When Sc3TiFe2Si4 (Cm) is calculated with PBE, the magnetic moment per atom is 0.0 μB/atom.

When beryllium silicate (Be2SiO4) (I-4) is calculated with PBE, the magnetic moment per atom is 0.0 μB/atom.

We ran r2SCAN on NiSiP2 (P-4m2) and found that its magnetic moment per atom is 0.0 μB/atom.

When Li2BeSnSe4 (Pc) is calculated with r2SCAN+rVV10, the magnetic moment per atom is 0.0 μB/atom.